Computed values

r2SCAN+rVV10 gives an atomically thin sheet of magnesium manganese chloride (Mg₂MnCl₆) (C2/m, no. 12) (N = 2 layers) a cleavage energy E_cl of 0.20 J/m^2.
SevenNet-l3i5 (machine-learned potential) predicts that the neutral Fe_{V} defect in intermetallic V₂FePt₆ (P6̄2m, no. 189) (27-atom cell, chemical potentials of the pure elements) (remark: not the ground state) has a formation energy of 0.60 eV.
r2SCAN predicts that the Bi_{Te} defect (site 1 of 2) in Cd₇S₂Se₃Te₂ (Cm, no. 8) (substituted fraction x = 1/6) has a lattice parameter a of 7.539 Å, a unit-cell parameter b of 4.352 Å, a c of 25.35 Å, a ⟨d_NN⟩ (dopant site, 4-fold coordination) of 2.814 Å and a ΔV_atom/V_atom of 0.099 %.
LDA predicts that a (100)-oriented film of intermetallic CrCo₅ (t_film ≈ 7 Å, surface ∥ parent {110}_cubic, outermost Co → Fe) (remark: doubtful) has a theoretical E_g of 0.00 eV.
MACE-MPA-0 (machine-learned potential) predicts that a (112̄0) slab of manganese palladium sulfide (MnPdS₂) (R3̄m, no. 166) (d_slab = 6.2 Å) has an E_surf of 0.65 J/m^2.
SOGGA11 predicts that the neutral Rh_{In} defect in intermetallic MnRh₂In (P4/mmm, no. 123) ((001)-oriented, in-plane biaxial strain of -1%, supercell size 32 atoms) has a DOS within ~0.4 eV of E_F of 0.820 states/eV per atom, a spin polarization ratio near the Fermi energy of 46.51 %, a net spin magnetic moment per cell of 32.56 Bohr magnetons and a largest on-site spin moment of 3.344 Bohr magnetons.
PBEsol gives PuOCl(100) (P4/nmm, no. 129) (d_slab = 5.9 Å) a largest on-site spin moment of 4.325 Bohr magnetons.
HSE06 gives Lu substituting for Ta in Ta2GaC MAX phase (P63/mmc) (1 in 16) a substitutional energy of 0.08 eV.
GW (G₀W₀@r2SCAN) gives TlGeSbBr₆ (P312, no. 149) a theoretical largest energy gap near the Fermi level of 3.131 eV and a theoretical HOMO-LUMO gap of 3.131 eV.
PBEsol predicts that a (001) slab of scandium titanium antimonide (ScTi₂Sb) (Cmcm, no. 63) (d_slab = 8.0 Å) has an E_vac − E_F of 3.91 eV.
r2SCAN+SOC predicts that the (001) surface of BaPdZn2 (Cmcm) (15.1 Å film) (remark: doubtful: it includes the strain energy of another functional's geometry) has an E_surf of 0.75 J/m^2.
r2SCAN gives Tl substituting for Ga in Ir2InGa (P4/mmm) (1 in 8) a lattice parameter a of 3.006 Å, a c of 6.899 Å, a ⟨d_NN⟩ (dopant site, 8-fold coordination) of 2.719 Å and a ΔV_atom/V_atom of 1.829 %.